Computed values

Task: estimate the HSE06-D3(BJ)//r2SCAN+rVV10 result for the ligand transfer F* + TiCl4 → Cl* + TiFCl3, which hands Cl to a top Zr atom (originally bonded to 6 F) on (100) surface of β-ZrF4 (surface area of 1.54 nm² per cell) (remark: not checked against measurements).
Answer: adsorption energy before reaction (negative if bound) -0.92 eV, net reaction energy including product desorption, relative to the separated reactants 0.04 eV, energy change from the separated reactants to the products as adsorbed, desorption not included -0.54 eV and reaction energy of the product desorption step 0.58 eV

Q: What does r2SCAN+rVV10 give for the etch step (*Ge)(*Si)SiCl2 + Cl(g) → (*Si)SiCl3 + *Ge• (Cl• breaking the Si-Ge back bond, from the Si side; once the site has reacted with 1 Cl2; Ge in place of one of the site's Si neighbours) on (2×1) Si(100) with Cl on every dimer atom, one each (surface area of 1.18 nm² per cell) (remark: not checked against measurements; includes the strain of a crowded layer; without the halogen atom's spin-orbit coupling)?
A: The adsorption energy before reaction (negative if bound) is -0.44 eV and the E(product) − E(separated reactants) is -2.66 eV.

Task: estimate the ωB97M-V//r2SCAN+rVV10 result for the reaction Mg(C5H5)2(g) → MgC5H5* + C5H5* (dissociative adsorption; MgC5H5 goes to the In atom and C5H5 to the P atom) at two top atoms that surface each other across a trough (bare In and bare P) on clean (110) face of InP (A = 1.47 nm² per surface cell) (remark: not checked against measurements).
Answer: adsorption energy before reaction (negative if bound) -1.16 eV and energy of the product relative to the separated reactants 0.32 eV

Q: What does r2SCAN+rVV10 give for the etch step (*O)3SnF + H2O(g) → (*O)2SnF(OH)···*OH (H2O adding across the Sn-O back bond; Sn in place of the reacting Si atom) on hydroxylated α-cristobalite SiO2(101) (4.9 OH/nm², single silanols) (simulation cell of 1.63 nm²) (remark: not checked against measurements)?
A: The reactant adsorption energy (negative if bound) is -1.05 eV, the E(product) − E(separated reactants) is -0.72 eV and the reaction energy at the most favourable site found (product relative to separated reactants) is -0.77 eV.

Task: estimate the RPBE//r2SCAN+rVV10 result for the reaction N-SiH2(NEt2)* + N → N-SiH(NEt2)* + NH (hydrogen abstraction by a radical; following N-H* + SiH2(NEt2)2 → N-SiH2(NEt2)* + HNEt2; the grafted Si is bonded to one NH of the surface) on β-Si3N4(0001) with 6.0 NH2 and 6.0 NH per nm² (1.50 nm² cell) (remark: not checked against measurements; no other adsorption site was searched).
Answer: reactant adsorption energy (negative if bound) 0.08 eV

Task: estimate the r2SCAN+rVV10 result for the reaction GeH4(g) + Cl* → GeH3* + HCl(g) (exchange with a surface group; the two bonds swap partners) at a surface Ge atom next to Ge on Cl-terminated Si(001)-(2×1) (A = 2.36 nm² per surface cell) (remark: not checked against measurements).
Answer: adsorption energy before reaction (negative if bound) -0.14 eV, overall reaction energy, from separated reactants to separated products 0.07 eV and E_rxn with the gaseous product still adsorbed, relative to the separated reactants 0.20 eV

Task: estimate the HSE06-D3(BJ)//r2SCAN+rVV10 result for the reaction O-H* + Ru(EtCp)(dmpd) → O-Ru(EtCp)* + Hdmpd (first ligand exchange; dmpd = 2,4-dimethylpentadienyl) on hydroxylated α-Al2O3(0001), with 15.3 bridging OH per nm² (1.37 nm² cell) (remark: not checked against measurements).
Answer: adsorption energy before reaction (negative if bound) -1.17 eV, overall reaction energy, from separated reactants to separated products 0.80 eV, energy of reaction from isolated reactants to isolated products, at the best site identified 0.41 eV and E_rxn with the gaseous product still adsorbed, relative to the separated reactants 1.19 eV

Task: estimate the r2SCAN+rVV10 result for the ligand transfer O* + NbF5 → O-NbF4* + F*, which hands F to a top Ti atom (originally bonded to 5 O) on bare anatase TiO2(101) (1.55 nm² cell) (remark: not checked against measurements).
Answer: adsorption energy before reaction (negative if bound) -2.12 eV, E(product) − E(separated reactants) -1.88 eV and reaction energy relative to the separated reactants, at the most favorable site found -2.07 eV

Q: What does r2SCAN+rVV10 give for the etch step (*Ge)3GeH + HBr(g) → (*Ge)2GeHBr + *GeH (HBr breaking the Ge-Ge back bond) on Ge(111) with a monolayer of H (one on each outermost Ge atom) (simulation cell of 1.25 nm²) (remark: not checked against measurements)?
A: The reactant adsorption energy (negative if bound) is -0.15 eV and the E(product) − E(separated reactants) is 0.20 eV.

Task: estimate the rev-vdW-DF2//r2SCAN+rVV10 result for the etch step *GaCl + HCl(g) → *GaCl-Cl + H (on 1 N) (HCl splitting its H-Cl bond; once the site has reacted with 1 HCl) on bare GaN(10-10) slab (simulation cell of 0.99 nm²) (remark: not checked against measurements).
Answer: reactant adsorption energy (negative if bound) -0.72 eV

Q: What does r2SCAN+rVV10 give for the reaction O-H* + Hf(MeCp)2Me(OMe) → O-Hf(MeCp)Me(OMe)* + MeCpH (first ligand exchange) on hydroxylated monoclinic HfO2(-111), with 2.3 terminal OH and 2.3 bridging OH per nm² (1.31 nm² cell) (remark: not checked against measurements)?
A: The adsorption energy before reaction (negative if bound) is -1.59 eV, the overall reaction energy, from separated reactants to separated products is -1.73 eV, the energy of reaction from isolated reactants to isolated products, at the best site identified is -2.22 eV, the E_rxn with the gaseous product still adsorbed, relative to the separated reactants is -2.26 eV and the E_des (product) is 0.54 eV.

Q: What does HSE06-D3(BJ)//r2SCAN+rVV10 give for the ligand transfer F* + HI → I* + HF, which hands I to a top Zr atom (originally bonded to 5 F and 3 O) on fluorinated m-ZrO2(-111) with 18.0 F/nm² (surface area of 1.33 nm² per cell) (remark: not checked against measurements; the starting site has a lower form; the surface is metastable, as it has a lower form)?
A: The adsorption energy before reaction (negative if bound) is -0.48 eV, the net reaction energy including product desorption, relative to the separated reactants is 0.33 eV, the energy change from the separated reactants to the products as adsorbed, desorption not included is 0.03 eV and the reaction energy of the product desorption step is 0.30 eV.